Simulation summary

According to MACE-MPA-0 (machine-learned potential), RuCo5Cu2 (space group P-6m2, hexagonal) has a single-crystal elastic constant C44 of 65.82 GPa, a νH of 0.319, a vL (polycrystal) of 5.679 km/s, a shear sound speed (polycrystalline) of 2.927 km/s and a Debye temperature from elastic constants of 430.2 K.

At the PET-OMat-S (machine-learned potential) level, CaIn2As2 (space group P63/mmc, hexagonal) shows a single-crystal elastic constant C44 of 23.80 GPa, a νH of 0.249, a vL (polycrystal) of 3.983 km/s, a shear sound speed (polycrystalline) of 2.302 km/s and a Debye temperature from elastic constants of 251.6 K.

According to MACE-MPA-0 (machine-learned potential), ZrCo7 (space group P-6m2, hexagonal) has a single-crystal elastic constant C44 of 50.40 GPa, a νH of 0.364, a vL (polycrystal) of 5.470 km/s, a shear sound speed (polycrystalline) of 2.527 km/s and a Debye temperature from elastic constants of 369.4 K.

According to MACE-MPA-0 (machine-learned potential), ordered Mg0.2Cd0.8Se0.4Te0.6 (space group R3m, rhombohedral) has a single-crystal elastic constant C44 of 10.43 GPa, a νH of 0.344, a vL (polycrystal) of 3.254 km/s, a shear sound speed (polycrystalline) of 1.588 km/s and a Debye temperature from elastic constants of 164.4 K.

At the MACE-MPA-0 (machine-learned potential) level, MoW8 (space group I4/mmm, tetragonal) shows a single-crystal elastic constant C44 of 137.8 GPa, a νH of 0.319, a vL (polycrystal) of 5.555 km/s, a shear sound speed (polycrystalline) of 2.864 km/s and a Debye temperature from elastic constants of 379.1 K.

At the GGA-PBEsol level, Rb3PoF (space group Pm-3m, cubic) shows a single-crystal elastic constant C44 of 11.28 GPa, a νH of 0.234, a vL (polycrystal) of 2.729 km/s, a shear sound speed (polycrystalline) of 1.608 km/s and a Debye temperature from elastic constants of 163.9 K.

According to PET-OMat-S (machine-learned potential), Li3BiSe4 (space group I-42m, tetragonal) has a single-crystal elastic constant C44 of 10.90 GPa, a νH of 0.341, a vL (polycrystal) of 2.877 km/s, a shear sound speed (polycrystalline) of 1.412 km/s and a Debye temperature from elastic constants of 158.0 K.

According to PET-OMAD-S (machine-learned potential), CaAu4In2 (space group I4/mmm) has a single-crystal elastic constant C44 of 12.80 GPa, a νH of 0.389, a vL (polycrystal) of 3.123 km/s, a shear sound speed (polycrystalline) of 1.334 km/s and a Debye temperature from elastic constants of 164.9 K.

At the PET-MAD-S 1.6 (machine-learned potential) level, ordered Mg0.25Cd0.75S0.5Se0.5 (space group R3m, rhombohedral) shows a single-crystal elastic constant C44 of 34.50 GPa, a νH of 0.289, a vL (polycrystal) of 4.537 km/s, a shear sound speed (polycrystalline) of 2.470 km/s and a Debye temperature from elastic constants of 297.6 K.

At the PET-OMat-S (machine-learned potential) level, ordered Ga1.5Al1.5N2P (space group P3m1, trigonal) shows a single-crystal elastic constant C44 of 66.37 GPa, a νH of 0.262, a theoretical Vickers hardness (Hv, empirical model) of 10.77 GPa, a vL (polycrystal) of 7.354 km/s, a shear sound speed (polycrystalline) of 4.178 km/s and a Debye temperature from elastic constants of 576.2 K.

According to r²SCAN, BaCrPO6 (space group P312, trigonal) (lattice parameters set to BaMoPO6 values) has a single-crystal elastic constant C44 of 35.88 GPa, a largest on-site spin moment of 1.310 Bohr magnetons, a νH of 0.272, a vL (polycrystal) of 5.969 km/s, a shear sound speed (polycrystalline) of 3.343 km/s and a Debye temperature from elastic constants of 463.2 K.

At the PET-OMat-S (machine-learned potential) level, CsHg4Bi3 (space group P4/mmm) shows a single-crystal elastic constant C44 of 10.89 GPa, a νH of 0.374, a vL (polycrystal) of 2.132 km/s, a shear sound speed (polycrystalline) of 0.955 km/s and a Debye temperature from elastic constants of 98.23 K.

According to PET-OMat-S (machine-learned potential), FeZnPb2O6 (space group R3, rhombohedral) has a single-crystal elastic constant C44 of 47.98 GPa, a νH of 0.321, a vL (polycrystal) of 4.829 km/s, a shear sound speed (polycrystalline) of 2.482 km/s and a Debye temperature from elastic constants of 351.7 K.

At the PET-OMAD-S (machine-learned potential) level, ordered Ga0.2Al0.8As0.2Sb0.8 (space group R3m, rhombohedral) shows a single-crystal elastic constant C44 of 25.87 GPa, a νH of 0.266, a theoretical Vickers hardness (Hv, empirical model) of 4.369 GPa, a vL (polycrystal) of 4.539 km/s, a shear sound speed (polycrystalline) of 2.562 km/s and a Debye temperature from elastic constants of 279.9 K.

According to PET-OMat-S (machine-learned potential), TiCoNi2Ge2 (space group P4mm, tetragonal) (lattice parameters set to TiPdNi2Ge2 values) has a single-crystal elastic constant C44 of 26.45 GPa, a νH of 0.366, a vL (polycrystal) of 4.742 km/s, a shear sound speed (polycrystalline) of 2.177 km/s and a Debye temperature from elastic constants of 302.2 K.

According to PET-MAD-S 1.6 (machine-learned potential), Nb3TiC2Ge2 (space group P3m1) has a single-crystal elastic constant C44 of 146.9 GPa, a νH of 0.291, a vL (polycrystal) of 6.175 km/s, a shear sound speed (polycrystalline) of 3.354 km/s and a Debye temperature from elastic constants of 462.4 K.

At the r²SCAN level, Cr3Pt (space group Pm-3m, cubic) shows a single-crystal elastic constant C44 of 185.6 GPa, a νH of 0.301, a vL (polycrystal) of 6.239 km/s, a shear sound speed (polycrystalline) of 3.328 km/s and a Debye temperature from elastic constants of 478.6 K.

At the PET-OMat-S (machine-learned potential) level, IrCu4Ag4 (space group I4/mmm) shows a single-crystal elastic constant C44 of 56.45 GPa, a νH of 0.368, a vL (polycrystal) of 4.035 km/s, a shear sound speed (polycrystalline) of 1.844 km/s and a Debye temperature from elastic constants of 252.0 K.

At the GGA-PBEsol level, TiCu3 (space group Pm-3m) shows a single-crystal elastic constant C44 of 66.86 GPa, a largest on-site spin moment of 0.586 Bohr magnetons and a νH of 0.384.

At the PET-OMat-S+D3(BJ) (machine-learned potential) level, ordered InTe0.5Se0.25S0.25 (space group R3m, rhombohedral) shows a single-crystal elastic constant C44 of 11.81 GPa and a νH of 0.275.

At the SevenNet-0 (machine-learned potential) level, BaYO6I (space group P312, trigonal) shows a single-crystal elastic constant C44 of 28.81 GPa, a νH of 0.310, a vL (polycrystal) of 4.799 km/s, a shear sound speed (polycrystalline) of 2.517 km/s and a Debye temperature from elastic constants of 323.5 K.

According to EAM (force field), PtPd6Au (space group P4/mmm) has a single-crystal elastic constant C44 of 68.93 GPa and a νH of 0.379.

According to MACE-MPA-0 (machine-learned potential), CoAu3Sn4 (space group P-3m1, trigonal) has a single-crystal elastic constant C44 of 27.11 GPa, a νH of 0.366, a vL (polycrystal) of 3.249 km/s, a shear sound speed (polycrystalline) of 1.495 km/s and a Debye temperature from elastic constants of 179.5 K.

According to SevenNet-0 (machine-learned potential), VZn7 (space group Fm-3m) has a single-crystal elastic constant C44 of 18.29 GPa, an ω_max(Γ) of the simulation cell of 206.8 cm-1, a νH of 0.406, a vL (polycrystal) of 4.209 km/s, a shear sound speed (polycrystalline) of 1.671 km/s and a Debye temperature from elastic constants of 231.1 K.